When a Se_Te center in Y₂MgTe₄ (space group I4₁/amd) (1 in every 16 substituted) is calculated with PET-OMat-S (machine-learned potential), the substitution energy is -0.69 eV.

We ran GAM on an O_N center in PtRhSr₂N (space group P4/mmm) (1 in every 6 substituted) (remark: doubtful: it includes the strain energy of another functional's geometry) and found that its substitution energy is -2.80 eV.

We ran r2SCAN on Ge substituting for Sb (next to 4 Ga) in Ga3AlPSb3 (space group Amm2) (1 in 12) and found that its substitution energy is 0.60 eV.

When a Si_Al center (site 1 of 4) in Al₂Ga₂NP₃ (space group Pm) (1 in every 8 substituted) is calculated with HSE06, the substitution energy is 1.28 eV.

We ran BEEF-vdW on Sb substituting for S (site 1 of 4) in 6R-TaS2 (space group R3m) (1 in 16) (remark: doubtful: the cells may differ in a second way, such as a distortion that only some of them made, so their differences needn't come from the stated change) and found that its substitution energy is 2.09 eV.

When a Cd_Cu center in BiCuBa (space group P6̄m2) (1 in every 8 substituted) is calculated with mBEEF (remark: doubtful: it includes the strain energy of another functional's geometry), the substitution energy is 0.17 eV.

When a Co_Pt center (next to 5 Al and 7 Pt) in Al₃Pt₅ (space group Pbam) (1 in every 20 substituted) is calculated with PET-OMat-S (machine-learned potential), the substitution energy is 0.88 eV.

When an As_S center in Al₂BaS₂Se₂ (space group Cccm) (1 in every 8 substituted) is calculated with HSE06, the substitution energy is 2.89 eV.

When Sb substituting for Ge (site 3 of 5) in SnGe11 (space group P31m) (1 in 66) is calculated with SevenNet-0 (machine-learned potential), the substitution energy is 0.21 eV.

We ran PBEsol on a Na_Si center in Hf₂Si (space group I4/mcm) (1 in every 8 substituted) and found that its substitution energy is 5.61 eV.

We ran HSE06 on a Co_Cd center in chalcopyrite SnCdAs₂ (1 in every 8 substituted) (remark: doubtful: it includes the strain energy of another functional's geometry) and found that its substitution energy is 2.21 eV.

We ran HSE06 on an In_Mg center (site 1 of 2) in ZnCd₂MgO₄ (space group Cm) (1 in every 4 substituted) (remark: doubtful: it includes the strain energy of another functional's geometry) and found that its substitution energy is 2.69 eV.

When an Al_Ga center in GaPdY₂ (space group P4/mmm) (1 in every 8 substituted) is calculated with r2SCAN, the substitution energy is 0.46 eV.

When Ir substituting for Pd in B2 PdCu (space group Pm-3m) (1 in 16) is calculated with optB86b-vdW (remark: doubtful: it includes the strain energy of another functional's geometry), the substitution energy is 1.15 eV.

When a Si_In center (next to 2 N) in In₄N₃As (space group Pmm2) (1 in every 16 substituted) is calculated with PBEsol, the substitution energy is -0.84 eV.

We ran PBEsol on a Te_Ni center in NiO (space group R3̄m) (1 in every 14 substituted) and found that its substitution energy is 3.14 eV.

When a Bi_Ge center in GeSi₇ (space group P4̄m2) (1 in every 4 substituted) is calculated with r2SCAN, the substitution energy is 1.76 eV.

We ran PBEsol on a N_O center (site 3 of 4) in ZnMgO₂ (space group Cmmm) (1 in every 12 substituted) and found that its substitution energy is 4.71 eV.

When As substituting for Se (next to 3 Cu and 1 Ge) in orthorhombic Cu2GeSe3 (space group Imm2) (1 in 15) is calculated with HSE06 (remark: doubtful: it includes the strain energy of another functional's geometry), the substitution energy is 1.33 eV.

When a Hg_Sb center (site 2 of 3) in Ge₂BiSb₃Te₈ (space group Cm) (1 in every 9 substituted) is calculated with r2SCAN (remark: doubtful: it includes the strain energy of another functional's geometry), the substitution energy is 0.21 eV.

When vanadium at the tin position in SnZn₂Se₄ (space group I4̄) (1 in every 5 substituted) is calculated with r²SCAN+rVV10, the substitution energy is -0.27 eV.

We ran r2SCAN on a Ni_Fe center in Rh2O3(II)-type Fe₂O₃ (1 in every 16 substituted) (remark: doubtful: the run may have ended in a false, metastable or unconverged electronic or spin state) and found that its substitution energy is 4.00 eV.

When a Ta_Mo center (next to 6 S) in ReMo₃S₆Se₂ (space group Imm2) (1 in every 6 substituted) is calculated with r²SCAN+D3(BJ)-ATM, the substitution energy is -2.11 eV.

We ran r²SCAN+SOC on a Ta_Zr center in CrB-type AlZr (space group Cmcm) (1 in every 12 substituted) (remark: doubtful: it includes the strain energy of another functional's geometry) and found that its substitution energy is 0.67 eV.